| Crystal | Symmetry | System | Functional | Result |
|---|---|---|---|---|
| TiAg2BaF8 | P2/m | 2 GPa | r2SCAN | static εr 9 |
| CaNaAsO4 | I-4 | - | PBEsol | theoretical minimum vertical band gap 3.955 eV |
| GaIn | Fd-3m | - | TM | near-Fermi-level density of states (DOS, window half-width ≈ 0.2 eV) 0.458 states/eV per atom |
| Au4CdSc | F-43m | - | HSE06 | theoretical Eg 0.0 eV |
| MoTaTi6Ge4 | C2/m | - | r2SCAN | a-axis length 8.446 angstrom; unit-cell edge length b 7.025 angstrom; unit cell dimension c 6.706 angstrom; mass density 7.512 g/cm3; mean nearest-neighbor separation 2.690 angstrom; β angle of the conventional unit cell 108.3 ° |
| AlTa3C | Cmcm | - | PET-OMAD-S (machine-learned potential) | E_f -0.5 eV atom⁻¹ |
| Al3NiAg2 | P4/mmm | - | r²SCAN+rVV10 | near-Fermi-level density of states (DOS, window half-width ≈ 0.2 eV) 0.191 states/eV per atom |
| AuIrPdTi | I-4m2 | - | PBEsol | near-Fermi-level density of states (DOS, window half-width ≈ 0.2 eV) 0.472 states/eV per atom; Fermi-surface average of vF 4.383 10⁵ m/s; G_Hill 88.53 GPa; Hill Young's modulus EH 235.5 GPa; elastic stiffness constant C11 283.7 GPa; elastic stiffness constant C12 205.6 GPa |
| Na2CsSbSe2S2 | Fmm2 | - | HSE06+BSE | Eb (lowest direct exciton) 1.039 eV; lowest optically allowed excitonic transition energy 2.368 eV |
| SiGe2P3 | P-1 | - | SCAN+rVV10 | volume 21 Å³/atom |
| PdAg | I4_1/amd | - | EAM (force field) | volume 16 Å³/atom |
| Pt2Re | Cmcm | - | HSE06 | near-Fermi-level density of states (DOS, window half-width ≈ 0.2 eV) 0.464 states/eV per atom |